DFT results

1. Hf0.5Zr0.5O2:(Sc,F) in the polar Pca2₁ phase, 6.25% cation-site Sc and 3.12% anion-site F, stress-free, one quasi-random Hf15Zr15Sc2O62F2 cell, lowest unconstrained path found for polarization reversal in 32 formula units: LDA (remark: not checked against measurements) polarisation switching barrier 49.1 meV per formula unit
2. tetragonal (P42/nmc) ZrO2 with uncompensated O vacancies on 4.69% of the O sites, stress-free, Zr32O61 cell: r²SCAN (remark: not checked against measurements) pseudocubic short-axis length 5.084 Å, intermediate edge length of the pseudocubic cell 5.085 Å, largest pseudocubic lattice parameter 5.206 Å
3. gas-phase dissociation Br2 → Br + Br, parent molecule: bromine: B2GP-PLYP-D3(BJ)//ωB97X-D3(BJ) (remark: not checked against measurements) BDE at 0 K 1.80 eV
4. nitrogen-on-oxygen substitutional defect in amorphous indium-gallium-zinc oxide (In:Ga:Zn molar ratio of 4:1:1), at an O site originally bonded to In at 2.08 Å, In at 2.12 Å, In at 2.13 Å, Fermi level at the conduction band minimum, against ½N2 and ½O2: DD-PBE0 (remark: a learned potential made the glass; not checked against measurements, and a related check on crystals missed; one site in one model) charged-state formation energy (q = +1) 5.40 eV, charged-state formation energy (q = -1) 4.57 eV
5. N_O defect in a-In-Ga-O (In/Ga = 1/2), at an O site originally bonded to Ga at 1.81 Å, Ga at 1.86 Å, In at 2.06 Å, Fermi level at the conduction band minimum, against ½N2 and ½O2: HISS (remark: a learned potential made the glass; not checked against measurements, and a related check on crystals missed; a single hole may be bound too weakly; one site in one model) charged-state formation energy (q = 0) 4.79 eV
6. TS of the silylation SiF4(g) + Si2H6(g) → SiH3SiF3(g) + SiH3F(g), singlet path: ωB97X-D3(BJ) Si-F distance (forming bond) 1.90 Å, MBO of the forming Si–F bond 0.49
7. non-crystalline In–Ga–Zn oxide with [In]:[Ga]:[Zn] = 1:1:2, Zn atom (bonded to 4 O; 3.02 Å from the defect) at interstitial H (charge -1; as a hydroxyl; nearest metals Zn at 2.5 Å, In at 2.6 Å, Zn at 2.6 Å, Zn at 2.9 Å and Zn at 3.0 Å): LAK on r²SCAN geometries (remark: such values missed their lab check; a learned potential made the glass; it may ionize in a larger cell; metals trap two of the electrons, and in HSE06 such forms are almost never as stable as charge +1; includes a lasting rearrangement of the glass) ⁶⁷Zn quadrupolar coupling constant C_Q 27.0 MHz
8. vacant O site near the boundary between non-crystalline HfO2 and non-crystalline InGaZnO4, 5.2 Å into the amorphous InGaZnO4 from interface 2, at a site bonded to 1 Ga + 2 In: HSE (remark: one site in one model; one charge is only metastable; the glass itself may hold the carrier; includes a wider rearrangement of the stack; not converged with the cell's size; a lower structure may be missing; this method missed its lab check) Et − Ev (+2/+1), a-InGaZnO4 3.57 eV, depth of the (+2/+1) defect level below the conduction band edge of amorphous InGaZnO4 -0.95 eV, Et − Ev (+2/+1), a-HfO2 3.02 eV, depth of the (+2/+1) defect level below the conduction band edge of amorphous HfO2 2.54 eV, Et − Ev (+2/0), a-InGaZnO4 2.73 eV, depth of the (+2/0) defect level below the conduction band edge of amorphous InGaZnO4 -0.11 eV
9. Ga-Zn-O in the amorphous phase (Ga:Zn at. ratio 5:1), O vacancy (charge +1; the missing O was bonded to 2 Ga and 1 Zn; nearest metals Ga at 1.9 Å, Ga at 2.0 Å, Zn at 2.5 Å, Ga at 3.0 Å and Ga at 3.2 Å): HSE (remark: not checked against measurements; a learned potential made the glass) energy with respect to the mean of the two adjacent charge states (positive means this state is never stable) 1.09 eV
10. amorphous SiO2 on amorphous InGaZnO4 (model 2), O vacancy (charge +2; 4.4 Å into the amorphous SiO2 from the interface; nearest its centre are O at 1.7 Å, Si at 2.1 Å and O at 2.7 Å) in a stack: PBEsol on HSE06 geometries (remark: atoms' shifts narrowly missed their lab check; one small model of the interface; not converged with the cell's size) defect-induced O 1s BE shift in the initial-state approximation (one atom, 1.7 Å from the defect center) 2.73 eV, defect-induced Si 2p BE shift in the initial-state approximation (one atom, 2.1 Å from the defect center) 2.33 eV, defect-induced ΔEB(O 1s) (initial state, one atom 2.7 Å from the defect center, lower of 2 distinct values there) 1.88 eV, change in O 1s binding energy on introducing the defect (initial-state model, single atom, higher in value of 2 kinds of site 2.7 Å from the defect centre) 2.11 eV, defect-induced ΔEB(Si 2p) (initial state, one atom 2.9 Å from the defect center, lower of 2 distinct values there) 2.35 eV, change in Si 2p binding energy on introducing the defect (initial-state model, single atom, higher in value of 2 kinds of site 2.9 Å from the defect centre) 2.43 eV
11. gaseous Ni(acac)2, 10 Pa in 100 Pa of N2, acac: acetylacetonate: unimolecular rate theory on ωB97M(2)//PBE0-D3(BJ) (remark: the same calculation in ωB97M-V missed its lab check on main-group rates; the fastest channel needs a change of spin, so may be far slower; a ground state's spin is unsure) log10 of the upper-bound overall first-order rate of one-step unimolecular decomposition in s⁻¹ at 100 °C -21.8, log10 of the upper-bound overall first-order rate of one-step unimolecular decomposition in s⁻¹ at 200 °C -12.4, log10 of the upper-bound overall first-order rate of one-step unimolecular decomposition in s⁻¹ at 300 °C -6.2, log10 of the upper-bound overall first-order rate of one-step unimolecular decomposition in s⁻¹ at 400 °C -1.9, lower bound on the temperature at which the total one-step unimolecular decomposition rate reaches 0.01 s⁻¹ 395 °C
12. the reaction SiHCl3* → SiHCl2* + Cl* on Mo(110): harmonic transition-state theory on RPBE//rev-vdW-DF2 (remark: the path may rise further; it probably has a faster way to split; only an estimate, as no saddle converged; further bonds break past the saddle) log10(k_rev/s⁻¹) at 300 °C, per site at unit coverages -11.4, reactive sticking coefficient at 300 °C (log10) -8.5